Calculations on AlTa2C3 in Cmcm, #63 with PBE (remark: doubtful: it includes the strain energy of another functional's geometry) yield an E_f of -0.4 eV/atom.

Calculations on TaNb5N6 in P-6, #174 with MACE-MPA-0 (machine-learned potential) yield an E_f of -1.0 eV/atom.